| crystal | space group | system | functional | remark | result |
|---|---|---|---|---|---|
| HfSiO4 | I4_1/amd | pair made of an Al atom occupying a Si lattice site and a N atom occupying an O lattice site, charge +1, spin 1/2, about C1 symmetry, nucleus: O with 1 Si at 1.60 Å and 2 Hf at 2.13 to 2.33 Å, 2.49 Å from the atom with the most spin | HSE06 hybrid DFT | this charge is never the stable one | ¹⁷O hyperfine coupling (Axx + Ayy + Azz)/3 -8.97 MHz; ¹⁷O anisotropic HFCC A_aniso (A∥ = A_iso + 2A_aniso) -8.78 MHz; ¹⁷O quadrupolar coupling constant CQ -2.90 MHz; EFG asymmetry parameter η 0.78; Voronoi spin population of the atom 0.049 electrons; s-orbital spin population in the atom's PAW sphere 0.001 electrons |
| rock-salt MgO | - | pair made of a Ga atom occupying a Mg lattice site and a Na atom occupying a Mg lattice site, charge -1, spin 1/2, about C2v symmetry, nucleus: O with 4 Mg at 2.02 to 2.12 Å, 1 Ga at 2.09 Å and 1 Na at 2.23 Å, 2.09 Å from the atom with the most spin, mean of 2 alike | DD-PBE0 on HSE06 geometries | this charge is never the stable one | ¹⁷O hyperfine coupling (Axx + Ayy + Azz)/3 -116 MHz; ¹⁷O anisotropic HFCC A_aniso (A∥ = A_iso + 2A_aniso) -11.3 MHz; ¹⁷O quadrupolar coupling constant CQ -2.24 MHz; Voronoi spin population of the atom 0.074 electrons |
| HfZrO4 | Pc | Co on Hf's site, polar orthorhombic phase, Hf and Zr in alternate (001) planes, charge 0, spin 5/2, about C1 symmetry, nucleus: O with 1 Co at 2.00 Å, 1 Hf at 2.35 Å and 1 Zr at 2.37 Å, 2.0 Å from the atom with the most spin | HSE06 hybrid DFT | a lower, rearranged state exists | ¹⁷O hyperfine coupling (Axx + Ayy + Azz)/3 -19.9 MHz; ¹⁷O anisotropic HFCC A_aniso (A∥ = A_iso + 2A_aniso) -23.4 MHz; ¹⁷O quadrupolar coupling constant CQ -13.3 MHz; EFG asymmetry parameter η 0.22; Voronoi spin population of the atom 0.933 electrons; s-orbital spin population in the atom's PAW sphere 0.018 electrons |
| α-Al2O3 | R-3c | Ca on Al's site next to a vacancy of O, charge +2, spin 1/2, about C1 symmetry, nucleus: O with 3 Al at 1.84 to 1.91 Å and 1 Ca at 2.33 Å, 2.67 Å from the atom with the most spin | r2SCAN on HSE06 geometries | in a test radical the isotropic part was over 25% off the all-electron value | ¹⁷O hyperfine coupling (Axx + Ayy + Azz)/3 -5.02 MHz; ¹⁷O anisotropic HFCC A_aniso (A∥ = A_iso + 2A_aniso) -5.72 MHz |
| monoclinic ZrO2 | P2_1/c | pair made of an Al atom occupying a Zr lattice site and a Ge atom occupying a Zr lattice site, charge 0, spin 1/2, about C1 symmetry, nucleus: O with 1 Ge at 1.80 Å and 2 Zr at 2.26 to 2.32 Å, 2.45 Å from the atom with the most spin | r2SCAN on HSE06 geometries | a lower, rearranged state exists; in a test radical the isotropic part was over 25% off the all-electron value | ¹⁷O hyperfine coupling (Axx + Ayy + Azz)/3 -33.8 MHz; ¹⁷O anisotropic HFCC A_aniso (A∥ = A_iso + 2A_aniso) -23.5 MHz |
| HfO2 | Pca21 | Si on Hf's site next to Si on Hf's site, charge -1, spin 1/2, about C1 symmetry, nucleus: O with 2 Si at 1.69 to 1.81 Å and 1 Hf at 2.53 Å, 1.69 Å from the atom with the most spin | r2SCAN on HSE06 geometries | this charge is never the stable one; the electron may be partly the host's own; in a test radical the isotropic part was over 25% off the all-electron value | ¹⁷O hyperfine coupling (Axx + Ayy + Azz)/3 -84.5 MHz; ¹⁷O anisotropic HFCC A_aniso (A∥ = A_iso + 2A_aniso) -7.81 MHz |
| InGaZnO4 | P2/m | N on O's site next to N on O's site, Ga and Zn ordered in rows, charge +1, spin 1/2, on the O site with 2 Ga and 2 Zn at a mean 1.99 Å and the O site with 2 Ga and 2 Zn at a mean 1.99 Å, about C2h symmetry, nucleus: O with 1 Zn at 2.01 Å and 3 In at 2.17 to 2.20 Å, 3.44 Å from the atom with the most spin, mean of 4 alike | HSE06 hybrid DFT | - | ¹⁷O hyperfine coupling (Axx + Ayy + Azz)/3 -2.06 MHz; ¹⁷O anisotropic HFCC A_aniso (A∥ = A_iso + 2A_aniso) -0.79 MHz; ¹⁷O quadrupolar coupling constant CQ -1.10 MHz; EFG asymmetry parameter η 0.23; Voronoi spin population of the atom 0.004 electrons; integrated p spin density inside the atomic PAW sphere 0.003 electrons |
| zircon-type ZrSiO4 | - | pair made of an Al atom occupying a Si lattice site and the H interstitial, charge -1, spin 1/2, about C1 symmetry, nucleus: O with 1 Si at 1.60 Å and 2 Zr at 2.19 to 2.20 Å, 2.19 Å from the atom with the most spin | PBEsol on HSE06 geometries | this charge is never the stable one | ¹⁷O hyperfine coupling (Axx + Ayy + Azz)/3 4.98 MHz; ¹⁷O anisotropic HFCC A_aniso (A∥ = A_iso + 2A_aniso) -0.78 MHz; Voronoi spin population of the atom 0.030 electrons |
| beta-Ga2O3 | C2/m | Fe on Ga's site next to Mg on Ga's site, charge +1, spin 3/2, on the Ga site with 6 O at a mean 2.00 Å and the Ga site with 6 O at a mean 2.00 Å, about C1 symmetry, nucleus: O with 1 Fe at 1.91 Å, 2 Ga at 1.91 to 2.07 Å and 1 Mg at 2.20 Å, 1.91 Å from the atom with the most spin | DD-PBE0 on HSE06 geometries | the ground state is unsure | ¹⁷O hyperfine coupling (Axx + Ayy + Azz)/3 -3.49 MHz; ¹⁷O anisotropic HFCC A_aniso (A∥ = A_iso + 2A_aniso) 4.31 MHz; ¹⁷O quadrupolar coupling constant CQ -6.32 MHz; Voronoi spin population of the atom -0.023 electrons |
| low quartz (SiO2) | - | pair made of a Hf atom occupying a Si lattice site and the Cu interstitial, charge 0, spin 1/2, about C1 symmetry, nucleus: O with 1 Si at 1.59 Å and 1 Hf at 1.93 Å, 4.04 Å from the atom with the most spin | r2SCAN on HSE06 geometries | this charge is never the stable one; in a test radical the isotropic part was over 25% off the all-electron value | ¹⁷O hyperfine coupling (Axx + Ayy + Azz)/3 -16.8 MHz; ¹⁷O anisotropic HFCC A_aniso (A∥ = A_iso + 2A_aniso) -1.01 MHz |
| hexagonal La2O3 | - | pair made of an Y atom occupying a La lattice site and an O monovacancy, charge +1, spin 1/2, on the O site with 6 La at a mean 2.73 Å, about Cs symmetry, nucleus: O with 1 Y at 2.26 Å and 3 La at 2.37 to 2.50 Å, 3.65 Å from the atom with the most spin, mean of 2 alike | DD-PBE0 on HSE06 geometries | - | ¹⁷O hyperfine coupling (Axx + Ayy + Azz)/3 -5.65 MHz; ¹⁷O anisotropic HFCC A_aniso (A∥ = A_iso + 2A_aniso) -1.64 MHz; ¹⁷O quadrupolar coupling constant CQ -0.81 MHz; Voronoi spin population of the atom 0.045 electrons |
| rutile TiO2 | P42/mnm | Ga on Ti's site next to interstitial H, charge -1, spin 1/2, about C1 symmetry, nucleus: O with 3 Ti at 1.88 to 2.04 Å, 2.04 Å from the atom with the most spin | HSE06 hybrid DFT | - | ¹⁷O hyperfine coupling (Axx + Ayy + Azz)/3 5.73 MHz; ¹⁷O anisotropic HFCC A_aniso (A∥ = A_iso + 2A_aniso) -2.47 MHz; ¹⁷O quadrupolar coupling constant CQ 1.39 MHz; EFG asymmetry parameter η 0.78; Voronoi spin population of the atom 0.015 electrons; s-orbital spin population in the atom's PAW sphere -0.001 electrons |